Calculated properties

r²SCAN+rVV10 run on MnP-type PtGe [Pnma], +2% uniaxial strain along [010], other dimensions held finished: density of states within about 0.2 eV of the Fermi energy = 0.264 states/eV per atom
LDA run on trigonal Ni2AuPtSi2 [P3m1, no. 156] finished: density of states within about 0.2 eV of the Fermi energy = 0.362 states/eV per atom
PBEsol run on Sr2Ag2CTe [P-6m2] (remark: doubtful) finished: density of states within about 0.2 eV of the Fermi energy = 0.057 states/eV per atom
WC run on rhombohedral In2ZnCoLi4 [R3m, no. 160], biaxial ε_∥ = +1.6%, (10-10) plane finished: density of states within about 0.2 eV of the Fermi energy = 0.471 states/eV per atom, strain energy = 2.977 meV per atom, mean in-plane stress σ_∥ (positive = tensile) = 1.781 GPa
LAK run on rutile iridium oxide, uniaxial strain ∥ [100]: -2.4% finished: density of states within about 0.2 eV of the Fermi energy = 0.506 states/eV per atom
PBEsol run on AgCoAl [I4mm], +4.5% biaxial strain in the (001) plane finished: density of states within about 0.2 eV of the Fermi energy = 0.523 states/eV per atom, strain energy = 25.23 meV per atom, mean in-plane stress σ_∥ (positive = tensile) = 6.584 GPa
LDA (VWN) run on BaWO3 [Pm-3m] finished: density of states within about 0.2 eV of the Fermi energy = 0.340 states/eV per atom
MS2 run on tetragonal HfVCN [I-4m2, no. 119], using the TiHfCN cell parameters finished: density of states within about 0.2 eV of the Fermi energy = 0.444 states/eV per atom
PBEsol run on cubic InAuCu2 [F-43m, no. 216] finished: density of states within about 0.2 eV of the Fermi energy = 0.268 states/eV per atom, mean magnitude of the group velocity on the Fermi surface = 12.70 10⁵ m/s
PW91 run on tetragonal Al2CuRuNi2 [P-4m2, no. 115] finished: density of states within about 0.2 eV of the Fermi energy = 0.825 states/eV per atom
AM05 run on hcp cadmium finished: density of states within about 0.2 eV of the Fermi energy = 0.214 states/eV per atom, mean magnitude of the group velocity on the Fermi surface = 13.75 10⁵ m/s
r2SCAN run on hexagonal Ru3LaSi2 [P6/mmm, no. 191], biaxial ε_∥ = +3%, (0001) plane finished: density of states within about 0.2 eV of the Fermi energy = 0.636 states/eV per atom
r2SCAN run on monoclinic NiPdGe2 [P21/m, no. 11], using the PdNiSi2 cell parameters finished: density of states within about 0.2 eV of the Fermi energy = 0.275 states/eV per atom
PBE run on monoclinic Al4Co3 [C2/m, no. 12] finished: density of states within about 0.2 eV of the Fermi energy = 0.953 states/eV per atom
vdW-DF-C09 run on β1-trinickel silicide (remark: doubtful) finished: density of states within about 0.2 eV of the Fermi energy = 0.456 states/eV per atom
RPBE run on B2 TiRu finished: density of states within about 0.2 eV of the Fermi energy = 0.267 states/eV per atom, mean magnitude of the group velocity on the Fermi surface = 6.372 10⁵ m/s